Calculated properties

When an O atom (bonded to 1 In and 2 Ga; 3.20 Å from the defect) at an O vacancy (charge +2; the missing O was bonded to 1 In and 2 Ga; nearest metals Ga at 2.1 Å, In at 2.3 Å, Ga at 2.4 Å, Ga at 3.0 Å and In at 3.5 Å) in amorphous ternary oxide containing indium and gallium in a mole ratio of 1 to 1 is calculated with r2SCAN (remark: such values missed their lab check; a learned potential made the glass), the ¹⁷O C_Q is 5.06 MHz and the ηQ is 0.74.

When an O atom (neighbours Zn at 1.88 Å (which has 4 O), Ga at 1.88 Å (4 O), Zn at 2.07 Å (3 O), Zn at 2.25 Å (4 O); 2.67 Å from the defect) at interstitial H (charge -1; as H on metal; nearest metals Zn at 1.6 Å, Zn at 1.8 Å, Ga at 2.9 Å, Zn at 3.2 Å and Zn at 3.3 Å) in amorphous Ga-Zn oxide (Ga:Zn = 1:1) is calculated with HSE06 on r²SCAN geometries (remark: such values missed their lab check; a learned potential made the glass; usually not the lowest form at this charge; the sign means little, as η is near 1), the ¹⁷O C_Q is 4.29 MHz and the ηQ is 0.95.

We ran LAK on r²SCAN geometries on an O atom (bonded to 3 Ga at 1.87 to 1.93 Å) (the highest in coupling of 3 such) in non-crystalline Ga2O3 (undefected host, quenched structure no. 8) (remark: such values missed their lab check; a learned potential made the glass) and found that its ¹⁷O C_Q is 5.40 MHz.

We ran r2SCAN on an O atom (bonded to 3 In and 1 Ga; 2.51 Å from the defect) at interstitial H (charge -1; as a hydroxyl; nearest metals Ga at 2.3 Å, In at 2.3 Å, In at 2.6 Å, In at 2.9 Å and Ga at 2.9 Å) in amorphous In-Ga-Zn oxide (In:Ga:Zn = 3:2:1) (remark: such values missed their lab check; a learned potential made the glass; it may ionize in a larger cell; metals trap two of the electrons, and in HSE06 such forms are almost never as stable as charge +1) and found that its ¹⁷O C_Q is -2.20 MHz and its ηQ is 0.83.

We ran LAK on r²SCAN geometries on an O atom (bonded to 2 In and 1 Zn at 1.99 to 2.18 Å) in amorphous ternary oxide containing indium and zinc in a mole ratio of 2 to 1 (undefected host, quenched structure no. 8) (remark: such values missed their lab check; a learned potential made the glass) and found that its ¹⁷O C_Q is 2.90 MHz.

We ran HSE06 on r²SCAN geometries on an O atom (bonded to 2 In and 1 Ga; 3.83 Å from the defect) at interstitial H (charge +1; as a hydroxyl; nearest metals Ga at 2.4 Å, Ga at 2.5 Å, Ga at 3.2 Å, Ga at 3.2 Å and In at 3.5 Å) in amorphous phase of In-Ga-Zn-O with 2:3:1 cation stoichiometry (remark: such values missed their lab check; a learned potential made the glass; includes a lasting rearrangement of the glass) and found that its ¹⁷O C_Q is 4.93 MHz.

We ran r2SCAN on an O atom (bonded to 3 In and 1 Zn; 3.19 Å from the defect) at an O vacancy (charge 0; the missing O was bonded to 2 In and 2 Zn; nearest metals In at 1.8 Å, In at 1.9 Å, Zn at 2.0 Å, Zn at 2.6 Å and Ga at 3.7 Å) in amorphous phase of In-Ga-Zn-O with 5:1:6 cation stoichiometry (remark: such values missed their lab check; a learned potential made the glass) and found that its ¹⁷O C_Q is -1.42 MHz and its ηQ is 0.88.

We ran LAK on r²SCAN geometries on an O atom (bonded to 2 In and 2 Ga at 1.94 to 2.36 Å) in amorphous ternary oxide containing indium and gallium in a mole ratio of 1 to 2 (undefected host, quenched structure no. 7) (remark: such values missed their lab check; a learned potential made the glass; the sign means little, as η is near 1) and found that its ¹⁷O C_Q is -2.24 MHz.

When an O atom (bonded to 3 Ga; 3.24 Å from the defect) at an O vacancy with two H 4.0 and 5.8 Å away (charge +2; as one H on metal and a hydroxyl; the missing O was bonded to 3 Ga; the metals nearest to the vacant site are Ga at 2.1 Å, Ga at 2.2 Å, Ga at 2.6 Å, Ga at 2.8 Å and Ga at 3.0 Å) in amorphous In-Ga oxide (In:Ga = 1:5) is calculated with r2SCAN (remark: such values missed their lab check; a learned potential made the glass; includes a lasting rearrangement of the glass), the ¹⁷O C_Q is 5.16 MHz and the ηQ is 0.12.

We ran LAK on r²SCAN geometries on an O atom (bonded to 3 In; 3.74 Å from the defect) at interstitial H (charge +1; as a hydroxyl; nearest metals In at 2.5 Å, In at 2.6 Å, In at 2.7 Å, In at 2.8 Å and Zn at 2.9 Å) in amorphous ternary oxide containing indium and zinc in a mole ratio of 5 to 1 (remark: such values missed their lab check; a learned potential made the glass) and found that its ¹⁷O C_Q is 5.34 MHz.

When an O atom (bonded to 2 Ga and 2 Zn; to 2 Ga and 1 Zn without the defect; 2.64 Å from the defect) at interstitial H (charge -1; as H on metal; nearest metals Ga at 1.6 Å, Ga at 2.5 Å, Zn at 2.6 Å, Ga at 2.9 Å and Ga at 3.1 Å) in amorphous ternary oxide containing gallium and zinc in a mole ratio of 2 to 1 is calculated with r2SCAN (remark: such values missed their lab check; a learned potential made the glass; usually not the lowest form at this charge), the ¹⁷O C_Q is 3.55 MHz and the ηQ is 0.88.

We ran r2SCAN on an O atom (bonded to 1 Ga and 2 Zn; 2.72 Å from the defect) at an O vacancy (charge 0; the missing O was bonded to 2 Ga and 1 Zn; nearest metals Ga at 1.6 Å, Ga at 1.8 Å, Zn at 2.5 Å, Zn at 3.0 Å and Zn at 3.4 Å) in amorphous Ga-Zn oxide (Ga:Zn = 1:5) (remark: such values missed their lab check; a learned potential made the glass) and found that its ¹⁷O C_Q is 5.23 MHz and its ηQ is 0.48.

When an O atom (bonded to 4 Zn at 1.89 to 2.03 Å) in amorphous ternary oxide containing indium and zinc in a mole ratio of 1 to 3 (undefected host, quenched structure no. 5) is calculated with r²SCAN with semicore states (remark: such values missed their lab check; a learned potential made the glass), the ¹⁷O C_Q is 2.30 MHz.

We ran HSE06 on r²SCAN geometries on an O atom (bonded to 3 Ga; 3.26 Å from the defect) at an O vacancy holding two H (charge 0; as two H on metals; the missing O was bonded to 3 Ga; nearest metals Ga at 1.7 Å, Ga at 1.9 Å, Ga at 2.3 Å, Ga at 3.3 Å and Ga at 3.4 Å) in amorphous ternary oxide containing gallium and zinc in a mole ratio of 5 to 1 (remark: such values missed their lab check; a learned potential made the glass) and found that its ¹⁷O C_Q is 6.64 MHz.

We ran r2SCAN on an O atom (bonded to 3 In and 1 Zn; 2.76 Å from the defect) at an O vacancy holding one H (charge -1; as H on metal; the missing O was bonded to 4 In; nearest metals In at 2.0 Å, In at 2.0 Å, In at 2.5 Å, In at 2.5 Å and Zn at 3.4 Å) in amorphous In-Ga-Zn oxide (In:Ga:Zn = 10:1:1) (remark: such values missed their lab check; a learned potential made the glass; it may ionize in a larger cell; metals trap two of the electrons, and in HSE06 such forms are almost never as stable as charge +1) and found that its ¹⁷O C_Q is -2.80 MHz and its ηQ is 0.81.

We ran r2SCAN on an O atom (bonded to 2 In and 1 Zn; to 3 In and 1 Zn without the defect; 3.02 Å from the defect) at interstitial H (charge +1; as a hydroxyl; nearest metals Zn at 2.5 Å, Zn at 2.5 Å, Ga at 2.5 Å, In at 2.7 Å and In at 3.2 Å) in amorphous In-Ga-Zn oxide (In:Ga:Zn = 2:1:2) (remark: such values missed their lab check; a learned potential made the glass) and found that its ¹⁷O C_Q is 5.23 MHz and its ηQ is 0.39.